At the ωB97X-D3(BJ) level, the gas-phase reaction CH3C(O)OH + cyclo[CH2SiH2CH2SiH2] → CH3SiH2CH2SiH2OC(CH3)O (second reactant: a molecular model of a carbosilane ring of two Si; surface modeled: a low-k organosilicate) shows an entropy change from separated reactants to the transition state on the singlet potential energy surface at 298 K and 1 bar of -180.1 J/(mol K) and a change in zero-point energy on going from the free reactants to the singlet transition state of -2.8 kJ/mol.
At the optB88-vdW//rev-vdW-DF2 level, CH2 adsorbed on CH3-precovered Mo(110) with 7.1 CH3 per nm² (1.12 nm² cell) (remark: the same calculation in rev-vdW-DF2 missed its lab check on clean surfaces; the layer rearranges into a higher form than its reference, and a lower one may exist) shows a formation energy relative to CH4(g) and H2(g) of 0.84 eV and a coverage-induced change in adsorption energy from the clean surface (positive if weaker) of 0.54 eV.